compound  space group  method  result
ordered CuGaTe$_{1.5}$S$_{0.5}$  C2  r2SCAN meta-GGA  cell volume per atom 25 Å³ per atom
W$_6$AlGe  Pm$\bar{3}$  r²SCAN+rVV10  electronic density of states near the Fermi level (within about 0.2 eV) 0.413 states/eV per atom